With r2SCAN+rVV10 shifted to the HSE06 gap, we obtain for NaLiNpBr6 (P-31c) an E_onset (direct absorption, α = 1/μm) of 3.11 eV, a calculated onset energy in excess of the band gap Eg of 0.08 eV, an E_onset (direct absorption, α = 10/μm) of 3.73 eV, a coefficient of direct absorption for 589 nm light of 0.00 per μm and a theoretical maximum power conversion efficiency of a 0.5 μm thick solar cell from direct absorption of 2.0 %.
With r2SCAN+U shifted to the HSE06 gap, we obtain for FrGdW2O8 (C2/c) an E_onset (direct absorption, α = 1/μm) of 5.06 eV, a calculated onset energy in excess of the band gap Eg of 0.15 eV, an E_onset (direct absorption, α = 10/μm) of 5.25 eV, a coefficient of direct absorption for 589 nm light of 0.00 per μm and a theoretical maximum power conversion efficiency of a 0.5 μm thick solar cell from direct absorption of 0.0 %.
Calculations on SrCaSn(PO4)2 (P21/m) with r2SCAN shifted to the HSE06 gap yield an E_onset (direct absorption, α = 1/μm) of 5.60 eV, a calculated onset energy in excess of the band gap Eg of 0.00 eV, an E_onset (direct absorption, α = 10/μm) of 5.61 eV, a coefficient of direct absorption for 589 nm light of 0.00 per μm and a theoretical maximum power conversion efficiency of a 0.5 μm thick solar cell from direct absorption of 0.0 %.
Calculations on NbSbO4 (Cm) with r2SCAN shifted to the HSE06 gap yield an E_onset (direct absorption, α = 1/μm) of 4.44 eV, a calculated onset energy in excess of the band gap Eg of 0.86 eV, an E_onset (direct absorption, α = 10/μm) of 4.50 eV, a coefficient of direct absorption for 589 nm light of 0.00 per μm and a theoretical maximum power conversion efficiency of a 0.5 μm thick solar cell from direct absorption of 0.0 %.
Calculations on C12H17N3O7 (P-1) with r2SCAN+rVV10 shifted to the HSE06 gap yield an E_onset (direct absorption, α = 1/μm) of 3.25 eV, a calculated onset energy in excess of the band gap Eg of 0.04 eV, an E_onset (direct absorption, α = 10/μm) of 3.40 eV, a coefficient of direct absorption for 589 nm light of 0.00 per μm and a theoretical maximum power conversion efficiency of a 0.5 μm thick solar cell from direct absorption of 2.5 %.
Calculations on Ca2IClF2 (P4mm) with r2SCAN shifted to the HSE06 gap with spin–orbit coupling yield an E_onset (direct absorption, α = 1/μm) of 5.16 eV, a calculated onset energy in excess of the band gap Eg of 0.14 eV, an E_onset (direct absorption, α = 10/μm) of 5.89 eV, a coefficient of direct absorption for 589 nm light of 0.00 per μm and a theoretical maximum power conversion efficiency of a 0.5 μm thick solar cell from direct absorption of 0.0 %.
Calculations on MgZnGeO4 (P4_122) with r2SCAN shifted to the HSE06 gap yield an E_onset (direct absorption, α = 1/μm) of 4.84 eV, a calculated onset energy in excess of the band gap Eg of 0.12 eV, an E_onset (direct absorption, α = 10/μm) of 5.49 eV, a coefficient of direct absorption for 589 nm light of 0.00 per μm and a theoretical maximum power conversion efficiency of a 0.5 μm thick solar cell from direct absorption of 0.0 %.
Calculations on Zn2Ti3O8 (P6_3mc) with r2SCAN shifted to the HSE06 gap yield an E_onset (direct absorption, α = 1/μm) of 4.11 eV, a calculated onset energy in excess of the band gap Eg of 0.08 eV, an E_onset (direct absorption, α = 10/μm) of 4.48 eV, a coefficient of direct absorption for 589 nm light of 0.00 per μm and a theoretical maximum power conversion efficiency of a 0.5 μm thick solar cell from direct absorption of 0.0 %.
Calculations on CdInCrO4 (Imma) with r2SCAN+U shifted to the HSE06 gap yield an E_onset (direct absorption, α = 1/μm) of 3.76 eV, a calculated onset energy in excess of the band gap Eg of 0.88 eV, an E_onset (direct absorption, α = 10/μm) of 4.24 eV, a coefficient of direct absorption for 589 nm light of 0.00 per μm and a theoretical maximum power conversion efficiency of a 0.5 μm thick solar cell from direct absorption of 0.9 %.
Calculations on C10H20Cl3NbO2 (P-1) with r2SCAN+rVV10 shifted to the HSE06 gap yield an E_onset (direct absorption, α = 1/μm) of 4.16 eV, a calculated onset energy in excess of the band gap Eg of 0.78 eV, an E_onset (direct absorption, α = 10/μm) of 4.98 eV, a coefficient of direct absorption for 589 nm light of 0.00 per μm and a theoretical maximum power conversion efficiency of a 0.5 μm thick solar cell from direct absorption of 0.2 %.
With r2SCAN shifted to the HSE06 gap with spin–orbit coupling, we obtain for Bi2GeO5 (C2/c) an E_onset (direct absorption, α = 1/μm) of 3.48 eV, a calculated onset energy in excess of the band gap Eg of 0.05 eV, an E_onset (direct absorption, α = 10/μm) of 3.75 eV, a coefficient of direct absorption for 589 nm light of 0.00 per μm and a theoretical maximum power conversion efficiency of a 0.5 μm thick solar cell from direct absorption of 1.3 %.
Calculations on NaBiHgF6 (P3) with r2SCAN shifted to the HSE06 gap yield an E_onset (direct absorption, α = 1/μm) of 5.34 eV, a calculated onset energy in excess of the band gap Eg of 0.61 eV, an E_onset (direct absorption, α = 10/μm) of 5.34 eV, a coefficient of direct absorption for 589 nm light of 0.00 per μm and a theoretical maximum power conversion efficiency of a 0.5 μm thick solar cell from direct absorption of 0.0 %.
Calculations on C11H11N3O7 (P-1) with r2SCAN+rVV10 shifted to the HSE06 gap yield an E_onset (direct absorption, α = 1/μm) of 4.40 eV, a calculated onset energy in excess of the band gap Eg of 0.53 eV, an E_onset (direct absorption, α = 10/μm) of 4.83 eV, a coefficient of direct absorption for 589 nm light of 0.00 per μm and a theoretical maximum power conversion efficiency of a 0.5 μm thick solar cell from direct absorption of 0.0 %.
With r2SCAN shifted to the HSE06 gap, we obtain for Li4ZnSe3 (Cc) an E_onset (direct absorption, α = 1/μm) of 3.06 eV, a calculated onset energy in excess of the band gap Eg of 0.11 eV, an E_onset (direct absorption, α = 10/μm) of 3.84 eV, a coefficient of direct absorption for 589 nm light of 0.00 per μm and a theoretical maximum power conversion efficiency of a 0.5 μm thick solar cell from direct absorption of 4.1 %.
Calculations on Ba2CrO4 (P2_1/c) with r2SCAN+U shifted to the HSE06 gap yield an E_onset (direct absorption, α = 1/μm) of 3.53 eV, a calculated onset energy in excess of the band gap Eg of 0.22 eV, an E_onset (direct absorption, α = 10/μm) of 3.74 eV, a coefficient of direct absorption for 589 nm light of 0.00 per μm and a theoretical maximum power conversion efficiency of a 0.5 μm thick solar cell from direct absorption of 1.3 %.
Calculations on SrPbGeO4 (P2_12_12_1) with r2SCAN shifted to the HSE06 gap yield an E_onset (direct absorption, α = 1/μm) of 4.84 eV, a calculated onset energy in excess of the band gap Eg of 0.06 eV, an E_onset (direct absorption, α = 10/μm) of 4.89 eV, a coefficient of direct absorption for 589 nm light of 0.00 per μm and a theoretical maximum power conversion efficiency of a 0.5 μm thick solar cell from direct absorption of 0.0 %.